We ran PBEsol on MgCdHgS3 (Cm, no. 8) and found that its hole mass (harmonic mean over directions) is 0.339 m_e, its shear modulus (Hill average) is 16.99 GPa, its Young's modulus (Hill average) is 46.55 GPa, its Poisson's ratio (Hill average) is 0.370 and its longitudinal speed of sound in a polycrystal is 4.077 km/s.
When AlGaSeS (Pm, no. 6) is calculated with HSE06+D3, the density is 3.625 g/cm³, the mean distance to the nearest neighbour is 2.340 Å, the lattice constant a is 6.355 Å, the lattice constant b is 3.673 Å, the lattice constant c is 8.399 Å and the β of the conventional cell is 103.9 °.